Calculated properties

compound	functional	Hirshfeld partial charge on Zn in the reaction product [e]	Hirshfeld partial charge on Si in the reaction product [e]
formation of Zn(SiH2Cl)Cl from ZnCl2 and SiH2 via gas-phase insertion	ωB97X-D3(BJ)	0.43	0.17